Calculated properties

optB88-vdW//rev-vdW-DF2 gives the surface reaction MoF<sub>5</sub>_ads → MoF<sub>4</sub>_ads + F_ads on Mo(110) with 10.7 × 10¹⁴ cm⁻² of preadsorbed CO (1.12 nm² cell) (remark: the same calculation in rev-vdW-DF2 missed its lab check on clean surfaces' barriers; it binds differently on the clean surface) an energy of the transition state less that on the clean surface, both relative to the gas of 2.85 eV.
optB88-vdW//rev-vdW-DF2 gives the reaction Si3H8* + Cl* → SiH3SiH2SiH2* + HCl* on Si-terminated MnP-type RhSi(011) (axes b < a < c) precovered with 7.6 Cl per nm² (1.58 nm² cell) (remark: the same calculation in rev-vdW-DF2 missed its lab check on clean surfaces' barriers; the layer rearranges into a higher form than its reference, and a lower one may exist; it binds differently on the clean surface; the clean surface's value is doubtful) an energy of the transition state less that on the clean surface, both relative to the gas of 1.49 eV.
r²SCAN+rVV10//rev-vdW-DF2 gives the elementary reaction SiH<sub>2</sub>Cl<sub>2</sub>* → SiH<sub>2</sub>Cl* + Cl* on the Si-terminated (111) surface of C54-phase TiSi<sub>2</sub> at a preadsorbed F coverage of 15.4 nm⁻² (1.36 nm² cell) (remark: the same calculation in rev-vdW-DF2 missed its lab check on clean surfaces' barriers; the layer has a lower arrangement that the search missed; the surface itself rearranges; counts from the reactant's rearranged layer; may include a further rebuilding of the surface; it binds differently on the clean surface; the clean surface's value is doubtful) an energy of the transition state less that on the clean surface, both relative to the gas of 1.51 eV.
r²SCAN+rVV10//rev-vdW-DF2 predicts that the reaction Al(C2H5)3* → Al(C2H5)2* + C2H5* on Al-terminated γ-TiAl(110) precovered with 7.3 Br per nm² (1.37 nm² cell) (remark: the same calculation in rev-vdW-DF2 missed its lab check on clean surfaces' barriers; the layer has a lower arrangement that the search missed; the saddle has no imaginary mode on a rigid slab; the surface itself rearranges; may include a further rebuilding of the surface; the saddle is mainly another motion than the bond's breaking; the slab's lower magnetic state isn't used; the clean surface's value is doubtful; it binds differently on the clean surface) has an energy of the transition state less that on the clean surface, both relative to the gas of 0.44 eV.
rev-vdW-DF2 gives SiHCl<sub>3</sub>* → SiHCl<sub>2</sub>* + Cl* on Co/Si-terminated CoSi(100) with 1.3 iPr-amd per nm² (1.56 nm² cell, iPr-amd: N,N'-diisopropylacetamidinate) (remark: this method missed its lab check on clean surfaces' barriers; the saddle is mainly another motion than the bond's breaking; it binds differently on the clean surface; the clean surface's cell may differ in width) an energy of the transition state less that on the clean surface, both relative to the gas of 0.73 eV.
optB88-vdW//rev-vdW-DF2 predicts that the reaction Ir(MeCp)(cod)* → Ir(cyclo[C(CH2)CHCHCHCH])(cod)* + H* on Ir(211) precovered with 7.7 O per nm² (1.82 nm² cell, cod: 1,5-cyclooctadiene) (remark: the same calculation in rev-vdW-DF2 missed its lab check on clean surfaces' barriers; it binds differently on the clean surface) has an energy of the transition state less that on the clean surface, both relative to the gas of 2.34 eV.
RPBE//rev-vdW-DF2 gives the reaction Ru(Me-amd)2(CO)2* → Ru(Me-amd)2(CO)* + CO* on Ru(0001) precovered with 1.3 Me-amd per nm² (1.59 nm² cell, Me-amd: N,N'-dimethylacetamidinate) (remark: the search may have missed a lower arrangement of the layer; the clean surface was searched harder than the layer) an energy of the transition state less that on the clean surface, both relative to the gas of 0.60 eV.
rev-vdW-DF2 gives CoH(PF<sub>3</sub>)<sub>4</sub>(a) → Co(PF<sub>3</sub>)<sub>4</sub>(a) + H(a) on Si-terminated CoSi<sub>2</sub>(111) predosed to a coverage of 6.1 Co atoms/nm² (1.49 nm² cell) (remark: this method missed its lab check on clean surfaces' barriers; the barrier may be far too high, as the path may not begin at the reactant's lowest pose; the program warned about an electronic state; only an estimate, as no saddle converged; it binds differently on the clean surface) an energy of the transition state less that on the clean surface, both relative to the gas of -1.03 eV.
optB88-vdW//rev-vdW-DF2 predicts that the elementary step N<sub>2</sub>H<sub>4</sub>* → NH<sub>2</sub>NH* + H* on Rh(111) precovered with 1.9 cyclopentadienyl groups per nm² (1.57 nm² cell) (remark: the same calculation in rev-vdW-DF2 missed its lab check on clean surfaces' barriers; the clean surface's cell may differ in width) has an energy of the transition state less that on the clean surface, both relative to the gas of 0.30 eV.
RPBE//rev-vdW-DF2 gives the dissociation of adsorbed RhF<sub>3</sub> into adsorbed RhF<sub>2</sub> and F on Al/Rh-terminated RhAl(110) with 3.0 preadsorbed Cl atoms per nm² (1.01 nm² cell) (remark: the saddle has no imaginary mode on a rigid slab; the saddle is mainly another motion than the bond's breaking; the clean surface's value is doubtful; further bonds break past the saddle) an energy of the transition state less that on the clean surface, both relative to the gas of -0.82 eV.
optB88-vdW//rev-vdW-DF2 gives NbBr<sub>5</sub>(a) → NbBr<sub>4</sub>(a) + Br(a) on Si-terminated NbSi<sub>2</sub>(10-12) predosed to a coverage of 16.9 Nb atoms/nm² (1.53 nm² cell) (remark: the same calculation in rev-vdW-DF2 missed its lab check on clean surfaces' barriers; the surface itself rearranges; counts from the reactant's rearranged layer; the layer is metastable; the clean surface was searched harder than the layer; only an estimate, as no saddle converged; the clean surface's value is doubtful) an energy of the transition state less that on the clean surface, both relative to the gas of -4.06 eV.
rev-vdW-DF2 gives the reaction SiCl<sub>4</sub>* → SiCl<sub>3</sub>* + Cl* on Ni-terminated δ-Ni<sub>2</sub>Si(100) (axes b < a < c) precovered with 15.3 Si per nm² (1.05 nm² cell) (remark: this method missed its lab check on clean surfaces' barriers; it binds differently on the clean surface; the clean surface's value is doubtful) an energy of the transition state less that on the clean surface, both relative to the gas of 0.76 eV.
r²SCAN+rVV10//rev-vdW-DF2 gives the reaction Ru(Me-amd)2(CO)2* → Ru(Me-amd)(CO)2* + Me-amd* on Al-terminated RuAl(100) precovered with 2.5 CH3 per nm² (1.61 nm² cell, Me-amd: N,N'-dimethylacetamidinate) (remark: the same calculation in rev-vdW-DF2 missed its lab check on clean surfaces' barriers; the barrier may be far too high, as the path may not begin at the reactant's lowest pose; the clean surface was searched harder than the layer; DFT didn't follow the whole path; the clean surface's value is doubtful; it binds differently on the clean surface) an energy of the transition state less that on the clean surface, both relative to the gas of -0.77 eV.
rev-vdW-DF2 predicts that SiH<sub>2</sub>I<sub>2</sub>* scission to SiH<sub>2</sub>I* + I* on Si-terminated IrSi (011) (axis convention b < a < c) precovered by 8.9 Cl nm⁻² (1.57 nm² cell) (remark: this method missed its lab check on clean surfaces' barriers; DFT didn't follow the whole path; it binds differently on the clean surface; the clean surface's value is doubtful) has an energy of the transition state less that on the clean surface, both relative to the gas of 0.75 eV.
RPBE//rev-vdW-DF2 gives MoO<sub>2</sub>Cl<sub>2</sub>(a) → MoO<sub>2</sub>Cl(a) + Cl(a) on Si-terminated Mo<sub>3</sub>Si(110) predosed to a coverage of 17.7 Mo atoms/nm² (1.35 nm² cell) (remark: the clean surface's value is doubtful) an energy of the transition state less that on the clean surface, both relative to the gas of -4.60 eV.
RPBE//rev-vdW-DF2 gives the reaction Ni(dmap)2* → Ni(CH3N(CH3)CH2C(CH3)O)(dmap)* + H* on Al/Ni-terminated NiAl(110) precovered with 21.9 Ni per nm² (1.64 nm² cell, dmap: 1-dimethylamino-2-propoxide) (remark: may include the slab's own magnetism; the clean surface was searched harder than the layer; it binds differently on the clean surface) an energy of the transition state less that on the clean surface, both relative to the gas of -1.04 eV.